Simulation summary

Rb2PdF5 in P4/mmm, no. 123 was studied in DFT-HSE06, where its frequency of the lowest Γ-point optical mode (negative values denote imaginary frequencies) equals 46.52 cm-1. Al3As2Sb in Imm2, no. 44 was studied in DFT-PBEsol, where its frequency of the lowest Γ-point optical mode (negative values denote imaginary frequencies) equals 70.95 cm-1.